{"compound": "reaction 2 Ni(tmeda)Cl2(g) + SiH4(g) → Ni2Si(s) + 2 tmeda(g) + 4 HCl(g)", "system": "tmeda: tetramethylethylenediamine", "method": "r²SCAN+rVV10//rev-vdW-DF2", "remark": "this method missed its lab check, putting depositions too far uphill", "electronic reaction energy ΔE_r [eV]": 1.04, "Gibbs free energy of reaction at 200 °C and 1 bar partial pressure of each gas [eV]": -1.49, "Gibbs free energy of reaction at 300 °C and 1 bar partial pressure of each gas [eV]": -1.96, "Gibbs free energy of reaction at 400 °C and 1 bar partial pressure of each gas [eV]": -2.43}